formula	space group	theory	result
CaSn2Zn2	P4/nmm	r²SCAN	Ca 3d PDOS at E_F (states/eV/Ca atom) 0.12; Zn 3d PDOS at E_F (states/eV/Zn atom) 0.007; Sn 5s PDOS at E_F (states/eV/Sn atom) 0.033; Sn 5p PDOS at E_F (states/eV/Sn atom) 0.28
Sc4CoRu2In	R-3m	r²SCAN	Sc 3d PDOS at E_F (states/eV/Sc atom) 0.41; Co 3d PDOS at E_F (states/eV/Co atom) 0.31; Ru 4d PDOS at E_F (states/eV/Ru atom) 0.35; In 5s PDOS at E_F (states/eV/In atom) 0.054; In 5p PDOS at E_F (states/eV/In atom) 0.49
Ba5P2Sb	I4/mcm	r²SCAN+rVV10	Ba 5d PDOS at E_F (states/eV/Ba atom) 0.088; Sb 5s PDOS at E_F (states/eV/Sb atom) 0.001; Sb 5p PDOS at E_F (states/eV/Sb atom) 0.020; P 3p PDOS at E_F (states/eV/P atom) 0.054
BaGa3Ni	I4mm	r²SCAN	Ba 5d PDOS at E_F (states/eV/Ba atom) 0.53; Ni 3d PDOS at E_F (states/eV/Ni atom) 0.66; Ga 4s PDOS at E_F (states/eV/Ga atom) 0.050; Ga 4p PDOS at E_F (states/eV/Ga atom) 0.42
Ca4AgSn3	P4/mmm	r²SCAN	Ca 3d PDOS at E_F (states/eV/Ca atom) 0.20; Ag 4d PDOS at E_F (states/eV/Ag atom) 0.011; Sn 5s PDOS at E_F (states/eV/Sn atom) 0.039; Sn 5p PDOS at E_F (states/eV/Sn atom) 0.40
C3P3Ta4Zr2	C2/c	r²SCAN	Zr 4d PDOS at E_F (states/eV/Zr atom) 0.30; Ta 5d PDOS at E_F (states/eV/Ta atom) 0.41; C 2p PDOS at E_F (states/eV/C atom) 0.053; P 3p PDOS at E_F (states/eV/P atom) 0.076
EuPt4B	P6/mmm	r²SCAN	Eu 5d PDOS at E_F (states/eV/Eu atom) 0.13; Eu 4f PDOS at E_F (states/eV/Eu atom) 3.31; Pt 5d PDOS at E_F (states/eV/Pt atom) 0.48; B 2p PDOS at E_F (states/eV/B atom) 0.16
Al5AuBaPt	Imm2	r²SCAN	Ba 5d PDOS at E_F (states/eV/Ba atom) 0.27; Pt 5d PDOS at E_F (states/eV/Pt atom) 0.16; Au 5d PDOS at E_F (states/eV/Au atom) 0.064; Al 3p PDOS at E_F (states/eV/Al atom) 0.23